Computed values

According to PBE0-D3(BJ)//ωB97X-D3(BJ), the TaClBr₃⁻ + Cl dissociation channel of electron attachment to an isolated TaCl₂Br₃ molecule (remark: not checked against measurements) has a minimum energy thermochemically required for the reaction at 0 K of 1.57 eV. According to r2SCAN+rVV10, a shorted capacitor of tetragonal (P4mm) BaTiO3 (001) between RuO2-ended SrRuO3(001) electrodes (17 cation planes thick, ending in BaO, cubic perovskite SrRuO3 strained to fit the film, abrupt single-domain model, with La in place of all the outermost cations at its top interface, polarized away from the top interface, at the interface that the polarization points away from) (remark: not checked against measurements) has a surface density of contacts between the film's La and the electrode's Ru of 25.4 per nm², a length of the shortest contact between lanthanum in the film and ruthenium in the electrode of 3.39 Å, an average La(film)–Ru(electrode) contact distance of 3.39 Å, a surface density of contacts between the film's La and the electrode's Sr of 6.4 per nm², a length of the shortest contact between lanthanum in the film and strontium in the electrode of 3.96 Å and an average La(film)–Sr(electrode) contact distance of 3.96 Å. According to rev-vdW-DF2, a parallel bilayer of boron phosphide on WS2 sliding from AbA Bc to AbA Ca stacking (site order bottom to top, uppercase = anion, coherently strained layers) (remark: not checked against measurements; sensitive to the choice of valence shells) has an interlayer binding energy (in AbA Bc stacking) of 22.50 meV/Å². At the HSE06 on r2SCAN geometries level, a Ga atom (neighbours O at 1.82, 1.82, 1.89 and 1.92 Å; nearest metal Ga at 2.87 Å; 3.89 Å from the defect) at an O vacancy (charge +1; the missing O was bonded to 3 Ga; nearest metals Ga at 1.9 Å, Ga at 2.0 Å, Ga at 2.2 Å, Ga at 3.1 Å and Ga at 3.3 Å) in Ga₂O₃ (amorphous) (remark: a learned potential made the glass; this form is never the stable one in HSE06) shows an integrated s spin density within the atom's PAW sphere of 0.003 electrons, a spin-up minus spin-down p occupancy of the atom's PAW sphere of 0.003 electrons and a d spin density integrated over the atom's PAW sphere of 0.001 electrons. At the PBEsol (partly with r2SCAN force constants) + T-matrix and Boltzmann transport level, erbium at the carbon position in 4H-SiC (4H polytype, Er displaced from the quasi-cubic C site into a vacancy-interstitial-like configuration, q = +3, defect density 1e20 cm^-3, without phonon-carrier scattering) (remark: the same calculation in r2SCAN missed its lab check on dopants that give free carriers; the defect's scattering is probably a little low; from a small supercell, whose images affect the defect strongly; sensitive to a small gap between the defect's levels) shows a ⟨τph-def⁻¹⟩ at 2 THz (IFC perturbation only) of 0.79 ns⁻¹, a ⟨τph-def⁻¹⟩ at 3 THz (IFC perturbation only) of 5.8 ns⁻¹, a ⟨τph-def⁻¹⟩ at 4 THz (IFC perturbation only) of 110 ns⁻¹, a ⟨τph-def⁻¹⟩ at 6 THz (IFC perturbation only) of 180 ns⁻¹, a ⟨τph-def⁻¹⟩ at 8 THz (IFC perturbation only) of 230 ns⁻¹ and a ⟨τph-def⁻¹⟩ at 12 THz (IFC perturbation only) of 240 ns⁻¹. At the HSE06 ΔSCF on r2SCAN+rVV10 geometries level, an O atom (in C2H5O2; bonded to H and C) of reacted acetic acid (turned into C2H5O2 (with H from the slab, on Si)) on Si(111), with one H on each top Si atom (coverage 0.87 per nm²) (remark: other products may be lower) shows an O 1s core-level binding energy (CLBE, from the surface's pre-adsorption vacuum level, aligned to one measured peak) of 537.70 eV. At the RPBE//rev-vdW-DF2 level, the reaction Al(CH3CH(CH2)CH3)3Cl* + RhCl2* → Al(CH3CH(CH2)CH3)2Cl* + Rh(CH3CH(CH2)CH3)Cl2* on Al/Rh-terminated RhAl(110) (remark: this method puts whole depositions too far uphill; an adsorbate has partly split) shows a reaction energy relative to isolated adsorbed species, without coadsorbate interactions of -0.60 eV. At the rev-vdW-DF2 level, the reaction SiCl2I2* → SiCl2I* + I* on Ru/Si-terminated CsCl-type RuSi(110) (remark: it probably has a faster way to split) shows a silicon-iodine distance in the activated complex (bond being broken) of 3.06 Å, an imaginary frequency of the transition state (magnitude, rigid slab) of 26 cm^-1, a Bader charge on the adsorbate in the transition state (net) of -0.34 e and a ZPVE correction to the forward barrier height of -0.03 eV. At the r2SCAN-D4//PBE0-D3(BJ) level, the gas-phase reaction InMe3 + H2O → InMe2(OH) + CH4 (remark: not checked against measurements; the barrier from the reactants' complex may be much higher) shows a one-step activation enthalpy at 298 K relative to the separated reactants of 18.1 kJ/mol. According to ωB97M-V/SMD//B3LYP-D4, the second intermediate in the aqueous cleavage of the Si-N bond of Si(OH)2-NH in the ring Si(OH)2NH(SiH2NH)3 (a cluster model of silicon nitride) by acid hydrolysis with H3O⁺ (3 further explicit waters, etchant at 1 mol/L, associative path; at this point: adduct) has a Si-N Wiberg bond order (bond to the leaving group) of 0.33, an intrinsic atomic orbital partial charge on the central silicon atom of 1.82 e and a partial charge on the leaving nitrogen from intrinsic atomic orbital analysis of -0.95 e. According to r2SCAN ΔSCF, an In atom (with a share of the trapped electrons; neighbours O at 2.14, 2.16, 2.20 and 2.42 Å; nearest metal In at 2.80 Å; 2.84 Å from the defect) at interstitial H (charge -1; as a hydroxyl; nearest metals In at 2.5 Å, In at 2.8 Å, In at 2.8 Å, In at 3.1 Å and In at 3.4 Å) in amorphous In-Zn oxide (In:Zn = 2:1) (remark: not checked against measurements; a learned potential made the glass; metals trap two of the electrons, and in HSE06 such forms are almost never as stable as charge +1; includes a lasting rearrangement of the glass; without the cell's charged background, about 0.2 eV higher per unit of positive charge) has a ΔBE(In 3d) relative to the In mean in the defect-free film of -0.40 eV. According to RPBE//rev-vdW-DF2, the reaction Ru(dmbd)(CO)2* → Ru(dmbd)(CO)* + CO* on Ru(10-15) (dmbd: 2,3-dimethylbutadiene) (remark: this method puts whole depositions too far uphill; a bond is so stretched that an adsorbate may be little more than its pieces) has a reaction energy relative to isolated adsorbed species, without coadsorbate interactions of 0.04 eV.